Calculated properties

## the aqueous reaction SiHF2(SiH3) + HOCl → HCl + SiHF2(OSiH3), undissociated molecules at 1 mol/L in pure water, no explicit solvent
ωB97M-V/C-PCM//B3LYP-D4 results
remark: checked against only a few measurements
G(products) − G(reactants) at 25 °C: -472.6 kJ/mol

## conversion of HCl + Sn(OH)3(OSnF2(OH)) to SnF2Cl(OH) + Sn(OH)4 in water, 1 molar in pure water, molecules treated as undissociated, explicit solvent omitted
PBE0-D3(BJ)/SMD//B3LYP-D4 results
remark: checked against only a few measurements
G(products) − G(reactants) at 25 °C: -62.8 kJ/mol

## reaction CH3COOH + SiF(NHSiH3)3 → SiF(NHSiH3)2(OC(O)(CH3)) + SiH3(NH2) in aqueous solution, 1 molar in pure water, molecules treated as undissociated, explicit solvent omitted
DLPNO-CCSD(T)/CBS//B3LYP-D4 plus ωB97M-V/SMD solvation results
remark: checked against only a few measurements
G(products) − G(reactants) at 25 °C: -12.9 kJ/mol

## aq. reaction producing HCl + GeH(OH)(SiH3)2 from HOCl + GeH2(SiH3)2, 1 molar in pure water, molecules treated as undissociated, explicit solvent omitted
PBE0-D3(BJ)/SMD//B3LYP-D4 results
remark: checked against only a few measurements
G(products) − G(reactants) at 25 °C: -258.2 kJ/mol

## the aqueous reaction HF + Ge(OH)(OGeH3)3 → GeH3(OH) + GeF(OH)(OGeH3)2, undissociated molecules at 1 mol/L in pure water, no explicit solvent
LC-ωPBE-D3(BJ)/SMD//B3LYP-D4 results
remark: checked against only a few measurements; the continuum hydrates HF too weakly
G(products) − G(reactants) at 25 °C: -23.2 kJ/mol

## aqueous reaction H3PO4 + Ga(OH)2(NHGaF2(H2O))(H2O) → P(O)(OH)2(OGaF2(H2O)) + Ga(OH)2(NH2)(H2O), 1 molar in pure water, molecules treated as undissociated, explicit solvent omitted
r2SCAN-D4/SMD//B3LYP-D4 results
remark: checked against only a few measurements
G(products) − G(reactants) at 25 °C: -30.1 kJ/mol

## aq. reaction producing H2O + SiH(OH)2(SiH3) from H2O2 + SiH2(OH)(SiH3), 1 molar in pure water, molecules treated as undissociated, explicit solvent omitted
ωB97M-V/SMD//B3LYP-D4 results
remark: checked against only a few measurements
G(products) − G(reactants) at 25 °C: -435.9 kJ/mol
electronic energy of reaction: -453.8 kJ/mol

## the aqueous reaction Br2 + Al(OH)2(PH2)(H2O) → PH2Br + AlBr(OH)2(H2O), undissociated molecules at 1 mol/L in pure water, no explicit solvent
DLPNO-CCSD(T)/CBS//B3LYP-D4 plus ωB97M-V/SMD solvation results
remark: checked against only a few measurements
G(products) − G(reactants) at 25 °C: -242.5 kJ/mol

## aq. reaction producing SiH(OH)(NH2)2 + H2 from SiH2(NH2)2 + H2O, 1 molar in pure water, molecules treated as undissociated, explicit solvent omitted
r2SCAN-D4/SMD//B3LYP-D4 results
remark: checked against only a few measurements
G(products) − G(reactants) at 25 °C: -94.9 kJ/mol

## aq. reaction producing NH3 + GeF3Cl from HCl + GeF3(NH2), 1 molar in pure water, molecules treated as undissociated, explicit solvent omitted
ωB97M-V/C-PCM//B3LYP-D4 results
remark: checked against only a few measurements
G(products) − G(reactants) at 25 °C: -15.1 kJ/mol

## aqueous reaction HF + H16GeSi9 (SMILES [SiH2]1[SiH]2[SiH2][SiH]3[SiH2][SiH]1[SiH2][GeH]([SiH2]2)[SiH2]3) → H17FGeSi9 (SMILES F[SiH2][SiH]1[SiH2][SiH]2[SiH2][GeH2][SiH2][SiH]([SiH2]1)[SiH2]2), 1 molar in pure water, molecules treated as undissociated, explicit solvent omitted
ωB97M-V/SMD//B3LYP-D4 results
remark: checked against only a few measurements; the continuum hydrates HF too weakly
G(products) − G(reactants) at 25 °C: -46.7 kJ/mol
electronic energy of reaction: -77.8 kJ/mol

## reaction H3PO4 + Si(OH)2(CH2OH)(OSiH3) → Si(OH)2(CH2OH)(OP(O)(OH)2) + SiH3(OH) in aqueous solution, 1 molar in pure water, molecules treated as undissociated, explicit solvent omitted
DLPNO-CCSD(T)/CBS//B3LYP-D4 plus ωB97M-V/SMD solvation results
remark: checked against only a few measurements
G(products) − G(reactants) at 25 °C: 0.5 kJ/mol

## aqueous reaction H2O + H16Ge10O2 (SMILES [OH][Ge]1([OH])[GeH]2[GeH2][GeH]3[GeH2][GeH]([GeH2]2)[GeH2][GeH]1[GeH2]3) → H18Ge10O3 (SMILES [OH][Ge]([OH])([OH])[GeH]1[GeH2][GeH]2[GeH2][GeH2][GeH2][GeH]([GeH2]2)[GeH2]1), 1 molar in pure water, molecules treated as undissociated, explicit solvent omitted
PBE0-D3(BJ)/SMD//B3LYP-D4 results
remark: checked against only a few measurements
G(products) − G(reactants) at 25 °C: 28.2 kJ/mol

## aq. reaction producing SiH3F + SiF(OH)3 from HF + Si(OH)3(SiH2F), 1 molar in pure water, molecules treated as undissociated, explicit solvent omitted
ωB97M-V/C-PCM//B3LYP-D4 results
remark: checked against only a few measurements
G(products) − G(reactants) at 25 °C: -172.9 kJ/mol

## aq. reaction producing SiF(SiH3)2(OSiH3) + H2SO4 from SiF(SiH3)3 + S(O)2(OH)(OOH), 1 molar in pure water, molecules treated as undissociated, explicit solvent omitted
LC-ωPBE-D3(BJ)/SMD//B3LYP-D4 results
remark: checked against only a few measurements
G(products) − G(reactants) at 25 °C: -532.2 kJ/mol

## the aqueous reaction H3PO4 + Ti(OH)3(OSiF3) → SiF3(OP(O)(OH)2) + Ti(OH)4, undissociated molecules at 1 mol/L in pure water, no explicit solvent
LC-ωPBE-D3(BJ)/SMD//B3LYP-D4 results
remark: checked against only a few measurements
G(products) − G(reactants) at 25 °C: 42.3 kJ/mol